At the DFT-r2SCAN level, an interfacial Ge dangling bond (O₂Ge back-bonds) at the Ge(001)/GeO2 interface, structural model 2 (1.2 Å into the amorphous GeO2 from interface 1) (remark: one site in one model; one charge is only metastable; the same calculation in HSE06 missed its lab check) shows a transition level above valence band of Ge (+1/0) of 0.31 eV.